Computed values

the intermediate in the aqueous cleavage of the Si-O bond of Si(OH)2-O in the ring Si(OH)2O(SiH2O)2 (a cluster model of strained SiO2) by HO2⁻ (keeping its O-O bond) (3 further explicit waters, etchant at 1 mol/L, associative path; at this point: adduct) was studied in ωB97M-V/SMD//B3LYP-D4, where its Wiberg bond index of the Si–O bond to the leaving group equals 0.55, its central Si atomic charge (IAO) equals 1.85 e and its intrinsic atomic orbital (IAO) charge of the departing oxygen equals -1.04 e.

Within ωB97M-V/SMD//B3LYP-D4, the third transition state in the aqueous cleavage of the Si-O bond of Si(NH2)3-OSiH3 (a cluster model of silicon oxynitride) by water (helped by NH3) (3 further explicit waters, etchant at 1 mol/L, associative path; at this point: Si-O breaks) is found to have a Wiberg bond index of the Si–O bond to the leaving group of 0.17, a central Si atomic charge (IAO) of 1.78 e and an intrinsic atomic orbital (IAO) charge of the departing oxygen of -1.04 e.

Within ωB97M-V/SMD//B3LYP-D4, the third transition state in the aqueous cleavage of the Si-O bond of Si(OH)2F-OH by HF with HCl (3 further explicit waters, etchant at 1 mol/L, its parts already together, associative path; at this point: Si-O breaks) is found to have a Wiberg bond index of the Si–O bond to the leaving group of 0.26, a central Si atomic charge (IAO) of 2.01 e and an intrinsic atomic orbital (IAO) charge of the departing oxygen of -0.72 e.

Within ωB97M-V/SMD//B3LYP-D4, the second intermediate state on the reaction path for Si–O bond rupture by HF in water-solvated Si(OH)2F-OSiH3 (cluster model for SiO2) (2 further explicit waters, etchant at 1 mol/L, associative path; at this point: adduct) is found to have a Wiberg bond index of the Si–O bond to the leaving group of 0.40, a central Si atomic charge (IAO) of 1.98 e and an intrinsic atomic orbital (IAO) charge of the departing oxygen of -0.85 e.

the third transition state in the aqueous cleavage of the Si-O bond of Si(OSiH3)(OH)2-OH (a cluster model of SiO2) by HF2⁻ with NH4⁺ (3 further explicit waters, etchant at 1 mol/L, its parts already together, associative path; at this point: Si-O breaks) was studied in ωB97M-V/SMD//B3LYP-D4, where its Wiberg bond index of the Si–O bond to the leaving group equals 0.23, its central Si atomic charge (IAO) equals 1.93 e and its intrinsic atomic orbital (IAO) charge of the departing oxygen equals -0.74 e.

Within ωB97M-V/SMD//B3LYP-D4, the second TS in the Si-O bond-breaking reaction of the SiO2 model cluster Si(OH)3-OSiH3 with HF2⁻(aq) (6 further explicit waters, etchant at 1 mol/L, associative path; at this point: Si-O breaks and H transfer) is found to have a Wiberg bond index of the Si–O bond to the leaving group of 0.35, a central Si atomic charge (IAO) of 1.91 e and an intrinsic atomic orbital (IAO) charge of the departing oxygen of -0.90 e.

Within ωB97M-V/SMD//B3LYP-D4, the third transition state in the aqueous cleavage of the Si-O bond of SiF3-OSiH3 (a cluster model of SiO2) by water (1 further explicit water, in pure water, associative path; at this point: Si-O breaks) is found to have a Wiberg bond index of the Si–O bond to the leaving group of 0.14, a central Si atomic charge (IAO) of 2.10 e and an intrinsic atomic orbital (IAO) charge of the departing oxygen of -0.89 e.

Within ωB97M-V/SMD//B3LYP-D4, the second transition state in the aqueous cleavage of the Si-O bond of Si(OH)2-O in the ring Si(OH)2O(SiH2O)4 (a cluster model of SiO2) by HF2⁻ with NH4⁺ (3 further explicit waters, etchant at 1 mol/L, its parts already together, associative path; at this point: H transfer) is found to have a Wiberg bond index of the Si–O bond to the leaving group of 0.41, a central Si atomic charge (IAO) of 1.90 e and an intrinsic atomic orbital (IAO) charge of the departing oxygen of -0.92 e.

the second transition state in the aqueous cleavage of the Si-O bond of Si(OH)2-O in the ring Si(OH)2O(SiH2O)2 (a cluster model of strained SiO2) by water (helped by NH3) (3 further explicit waters, etchant at 1 mol/L, associative path; at this point: Si-O breaks) was studied in ωB97M-V/SMD//B3LYP-D4, where its Wiberg bond index of the Si–O bond to the leaving group equals 0.25, its central Si atomic charge (IAO) equals 1.89 e and its intrinsic atomic orbital (IAO) charge of the departing oxygen equals -1.05 e.

Within ωB97M-V/SMD//B3LYP-D4, the intermediate in the aqueous cleavage of the Si-O bond of Si(CH3)F2-OSiH3 (a cluster model of a low-k organosilicate) by F⁻ (3 further explicit waters, etchant at 1 mol/L, associative path; at this point: adduct) is found to have a Wiberg bond index of the Si–O bond to the leaving group of 0.69, a central Si atomic charge (IAO) of 1.89 e and an intrinsic atomic orbital (IAO) charge of the departing oxygen of -1.02 e.

the first intermediate of hydrolysis of the Si-O bond of the SiO2 cluster model SiF3-OSi(OH)3 in water (2 further explicit waters, in pure water, associative path; at this point: adduct) was studied in ωB97M-V/SMD//B3LYP-D4, where its Wiberg bond index of the Si–O bond to the leaving group equals 0.71, its central Si atomic charge (IAO) equals 2.05 e and its intrinsic atomic orbital (IAO) charge of the departing oxygen equals -1.03 e.

TS3 of F⁻ attack on the Si-O bond of the SiF3-OSiH3 cluster model of SiO2 in aqueous solution (2 further explicit waters, etchant at 1 mol/L, associative path; at this point: 2 H transfers) was studied in ωB97M-V/SMD//B3LYP-D4, where its Wiberg bond index of the Si–O bond to the leaving group equals 0.44, its central Si atomic charge (IAO) equals 1.96 e and its intrinsic atomic orbital (IAO) charge of the departing oxygen equals -0.95 e.